Calculated properties

Q: What does rev-vdW-DF2 give for a Hf-for-La substitution (HfLa) in La2Pt3Ga4Al (P-4m2) (1 in 8) (remark: doubtful: it includes the strain energy of another functional's geometry)?
A: The energy of substitution is 1.74 eV.

Q: What does LDA give for a Ga-for-Sn substitution (GaSn) in UAu2Sn (R-3m) (1 in 8) (remark: doubtful: it includes the strain energy of another functional's geometry)?
A: The energy of substitution is 0.20 eV.

Q: What does PBEsol give for a Sc-for-Hf substitution (ScHf) in Hf2Pt9Zn (P4/mmm) (1 in 8)?
A: The energy of substitution is 0.21 eV.

Q: What does PET-OMat-S (machine-learned potential) give for Nb substituting for Ta in TaFeGe (P63mc) (1 in 12)?
A: The energy of substitution is -0.10 eV.

Q: What does r2SCAN give for a Hf-for-Nb substitution (HfNb) in Ti2NbSn (P42/mmc) (1 in 8)?
A: The energy of substitution is -0.01 eV.

Task: estimate the LDA result for Cu substituting for Mg in MgSc2SnO6 (R3) (1 in 4) (remark: doubtful: it includes the strain energy of another functional's geometry).
Answer: energy of substitution 5.59 eV

Task: estimate the PBEsol result for an In-for-Bi substitution (InBi) in Sc4BiTe3 (I4/mmm) (1 in 4).
Answer: energy of substitution 0.66 eV

Q: What does PBEsol give for a Sb-for-S substitution (SbS) (site 2 of 5) in ordered HfSnS2.5Se1.5 (Pm) (1 in 10) (remark: doubtful: it includes the strain energy of another functional's geometry)?
A: The energy of substitution is 2.95 eV.

Task: estimate the vdW-DF2 result for a Hg-for-Ga substitution (HgGa) in Ba2PtPdGa6 (R-3m) (1 in 18) (remark: doubtful: it includes the strain energy of another functional's geometry).
Answer: energy of substitution 0.49 eV

Q: What does PET-MAD-S 1.6 (machine-learned potential) give for a Zn-for-Ga substitution (ZnGa) in NiGa4Al (I4/mcm) (1 in 16)?
A: The energy of substitution is 0.03 eV.

Task: estimate the AM05 result for a Br-for-Cl substitution (BrCl) in Na3InCl6 (R-3) (1 in 18) (remark: doubtful: it includes the strain energy of another functional's geometry).
Answer: energy of substitution 0.35 eV

Q: What does r2SCAN+rVV10 give for a Fe-for-Ru substitution (FeRu) in Sc3Ru2Co (C2/m) (1 in 8) (remark: doubtful: it includes the strain energy of another functional's geometry)?
A: The energy of substitution is 0.83 eV.